With r2SCAN+rVV10, we obtain for Pnma PtSi(100)/P4/mmm TiAlN2(001) [rock salt (100)] a work of separation of 2.69 J/m², a shortest distance across of 1.89 Å and a contact potential of 3.47 eV. Calculations on double-layer YTe3 with r2SCAN+rVV10 (remark: this method failed a lab check: work of separation) yield a work of separation of 0.375 J/m². Calculations on Pm-3n W(110) on I4/mmm HfH2(101), fit 3 with r2SCAN+rVV10 yield a work of separation of 3.83 J/m², a shortest distance across of 1.84 Å and a contact potential of 1.03 eV. With r2SCAN+rVV10, we obtain for Fm-3m LiF(100)/C2/m Gd3BiO3(100) a work of separation of 0.504 J/m², a shortest distance across of 1.86 Å and an interface dipole of -1.44 eV. Calculations on P42/nmc HfO2(100)/Pnnm FeAs2(010), lattice match 2 with r2SCAN+rVV10 yield a work of separation of 0.443 J/m², a shortest distance across of 1.83 Å and an interface dipole of -1.84 eV. Calculations on Pnma CuSbS2(001)/I4/mmm K2HgO2(001) with r2SCAN+rVV10 yield a work of separation of 0.401 J/m², a shortest distance across of 1.98 Å and an interface dipole of 2.09 eV. With r2SCAN+rVV10, we obtain for R-3m Sr2NI(0001) on I-42d MgGeAs2(110) a work of separation of 0.254 J/m², a shortest distance across of 2.81 Å and an interface dipole of -0.310 eV. Calculations on P-4m2 HgCdTe2(001) [zincblende (100)]/Pm-3m BaZrO3(100) with r2SCAN+rVV10 yield a work of separation of 0.427 J/m², a shortest distance across of 2.46 Å and an interface dipole of 0.614 eV. Calculations on Fm-3m TaC(100)/Pm-3m CuAu3(100) with r2SCAN+rVV10 yield a work of separation of 2.22 J/m², a shortest distance across of 2.00 Å and a contact potential of -1.39 eV. Calculations on P4mm PbTiO3(210)/F-43m GaSb(100), lattice match 4 with r2SCAN+rVV10 yield a work of separation of 1.05 J/m², a shortest distance across of 1.84 Å and an interface dipole of -0.271 eV. Calculations on P-3m1 Ag2F(01-11)/Pm-3m TmIn3(110) with r2SCAN+rVV10 yield a work of separation of 2.71 J/m², a shortest distance across of 2.06 Å and a contact potential of 1.15 eV. With r2SCAN+rVV10, we obtain for Fd-3m YIr2(111) on Fd-3m YRh2(111) a work of separation of 4.96 J/m², a shortest distance across of 2.64 Å and a contact potential of 1.09 eV.